First-principles data

Within r²SCAN, scandium aluminum silicide (Sc2AlSi2) in P4/mbm is found to have a volume of 17 Å³ per atom.
Within r2SCAN+U+rVV10, chromium tungsten chloride (CrWCl6) in P-62m is found to have a calculated density of 3.82 g cm⁻³ and a formation energy ΔE_cp relative to the most competing phases of 45 meV atom⁻¹.
Within r²SCAN, magnesium ruthenium antimonide (MgRu2Sb) in P63/mmc is found to have a computed E_g of 0.0 eV.
tantalum ruthenium phosphide (TaRuP) in P-62m (spin polarisation off) was studied in r²SCAN, where its compression modulus equals 275 GPa.
MgCd2Tl in I4/mmm was studied in r²SCAN, where its E_form equals 0.0 eV atom⁻¹.
FSeTl3 in R3c was studied in r²SCAN, where its volume equals 29 Å³ per atom.
Within PBE, Cs5FeO4 in I-4 is found to have an E_form of -1.2 eV atom⁻¹.
Within r2SCAN+D4, BiGeTe3 in P-31m is found to have an E_form of -0.2 eV atom⁻¹.
Rb2TcNCl5 in Pnma was studied in r2SCAN+rVV10, where its computed minimum direct energy gap equals 1.46 eV.
AsIrSe in P213 was studied in PBE, where its magnetic moment per atom equals 0.0 μB per atom.
Within PBE, lithium cerium nitride (Li2CeN2) in P-3m1 is found to have a magnetic moment per atom of 0.0 μB per atom.
Within PBE, tungsten cobalt phosphide (WCoP) in P-62m is found to have a calculated density of 12.35 g cm⁻³, a formation energy ΔE_cp relative to the most competing phases of 2 meV atom⁻¹, an atomization energy per atom of 6.08 eV atom⁻¹ and a density of states at the Fermi level of 0.71 per eV per atom.